Calculated properties

Task: estimate the r2SCAN meta-GGA result for Yb2MgIrO6 (R-3).
Answer: computed band gap in the presence of spin-orbit coupling 0.09 eV

Task: estimate the r2SCAN meta-GGA result for Hf4FeSi (P4/mcc).
Answer: computed band gap in the presence of spin-orbit coupling 0.00 eV

Q: What does r2SCAN meta-GGA give for W5Mn (Cmmm)?
A: The computed band gap in the presence of spin-orbit coupling is 0.00 eV.

Q: What does r2SCAN meta-GGA give for Ta3NbC (C2/m)?
A: The computed band gap in the presence of spin-orbit coupling is 0.00 eV.

Q: What does r2SCAN meta-GGA give for Mg5Pt4In (P4/mmm)?
A: The computed band gap in the presence of spin-orbit coupling is 0.00 eV.

Task: estimate the r2SCAN meta-GGA result for Ti7WN8 (Fm-3m).
Answer: computed band gap in the presence of spin-orbit coupling 0.00 eV

Task: estimate the r2SCAN meta-GGA result for UCo2Zn20 (Fd-3m).
Answer: computed band gap in the presence of spin-orbit coupling 0.00 eV
Experiment gives it a band gap of 0 eV (a metal, no gap).

Q: What does r2SCAN meta-GGA give for FeRhIr2 (I4/mmm)?
A: The computed band gap in the presence of spin-orbit coupling is 0.00 eV.

Q: What does r2SCAN meta-GGA give for ordered W0.75Mo0.25 (P2/m)?
A: The computed band gap in the presence of spin-orbit coupling is 0.00 eV.

Q: What does r2SCAN+U give for BaFe2IrO6(O2) (C2/m)?
A: The computed band gap in the presence of spin-orbit coupling is 0.30 eV.

Task: estimate the r2SCAN meta-GGA result for Mg2Au4ZnGe (R-3m).
Answer: computed band gap in the presence of spin-orbit coupling 0.00 eV

Q: What does HSE06 hybrid DFT give for Ni2GeTe (Pmmn)?
A: The computed band gap in the presence of spin-orbit coupling is 0.00 eV.

Q: What does r2SCAN meta-GGA give for CoRu5Ir6 (Immm)?
A: The computed band gap in the presence of spin-orbit coupling is 0.00 eV.

Task: estimate the r2SCAN meta-GGA result for La2CuSnS5 (Cmc21).
Answer: computed band gap in the presence of spin-orbit coupling 0.00 eV

Task: estimate the HSE06 hybrid DFT result for AgTeBr4 (Cccm).
Answer: computed band gap in the presence of spin-orbit coupling 0.00 eV

Task: estimate the HSE06 hybrid DFT result for Ag3BiTe4 (C2/m).
Answer: computed band gap in the presence of spin-orbit coupling 0.00 eV